Crystal & Case & Method & Breaking H–H bond length in the transition state [angstrom] & ν‡ (magnitude of the imaginary frequency, fixed slab) [cm-1] & q_ads(TS), net Bader charge [e] & Zero-point energy contribution to the forward activation barrier [eV] \\
\hline
formation of 2 H* from H2* on the Si-terminated (112) facet of tetragonal WSi2 initially covered by 9.6 H adatoms per nm² & 1.24 nm² cell & rev-vdW-DF2 & 0.97 & 733 & -0.40 & 0.01 \\